DFT results

r2SCAN+rVV10 run on Zn3Al2Sb2Te3 (C2) finished: elastic shear modulus = 27 GPa, modulus of elasticity = 69 GPa
r2SCAN run on Cs3Cu2AlSn2S8 (#89), (110)-oriented surface finished: surface energy γ = 0.2 J m-2
r2SCAN run on Ti2W3N5 (titanium tungsten nitride) (#38), (001)-oriented surface finished: surface energy γ = 2.3 J m-2
r2SCAN run on Pt2GaO6 (platinum gallium oxide) (#136) finished: theoretical energy gap = 0.0 eV
HSE06+D3 run on Cu3AsO4 (#121) finished: average volume per atom = 12 Å^3/atom
HSE06 run on CsMgAs (P4/nmm) finished: theoretical energy gap = 1.8 eV
r2SCAN+rVV10 run on Mg3N6Te2 (#148), (11-26)-oriented surface finished: surface energy γ = 0.8 J m-2
r2SCAN run on intermetallic MgRhCuSn (#216) finished: E_form = -0.3 eV atom⁻¹